Simulation summary

An O atom (bonded to 2 In and 1 Zn; to 2 In and 2 Zn without the defect; 2.69 Å from the defect) at interstitial H (charge +1; as a hydroxyl; nearest metals Zn at 2.5 Å, Ga at 2.6 Å, Zn at 2.6 Å, In at 2.6 Å and In at 2.8 Å) in low-density a-InGaZnO4 model with ρ = 4.75 g·cm⁻³ was studied in r2SCAN (remark: such values missed their lab check; a learned potential made the glass), where its quadrupole coupling C_Q of ¹⁷O equals 4.75 MHz and its field-gradient asymmetry η equals 0.62.